When a free-standing (100) film of 6 cation layers cut from monoclinic (P21/c) HfO2 (at -1.5% biaxial strain, bare) is calculated with one-shot HSE06 on r2SCAN+rVV10 orbitals and geometries (remark: not checked against measurements; the k-mesh can miss a band edge), the χ (bulk CBM, two-surface average) is 2.75 eV.